| crystal | case | functional | remark | average bond length d_avg of F at the surface (cation coordination number 1) [Å] | ⟨q_Bader⟩ for surface F coordinated by 1 cation [e] | average bond length d_avg of surface F coordinated to 2 metal atoms [Å] | mean Bader charge qB of μ_2-F at the surface [e] | average bond length d_avg of surface F coordinated to 3 metal atoms [Å] | mean Bader charge qB of μ_3-F at the surface [e] |
|---|---|---|---|---|---|---|---|---|---|
| M-phase (P21/c) HfO2 (011) film with 8 layers of metal ions and vacuum on both sides | with 2 × (O replaced by 2 F) on each face per 37 Å² cell | r2SCAN+rVV10 | not checked against measurements | 1.89 | -0.66 | 2.08 | -0.73 | 2.24 | -0.78 |